Calculated properties

| Compound | Space group | Theory | Mean Bader charge on potassium atoms [e] | Mean Bader charge on protactinium atoms [e] | Mean Bader charge on niobium atoms [e] | Mean Bader charge on oxygen atoms [e] |
|---|---|---|---|---|---|---|
| KPaNb2O8 | P-3m1 | DFT-r2SCAN | 0.89 | 3.08 | 2.71 | -1.17 |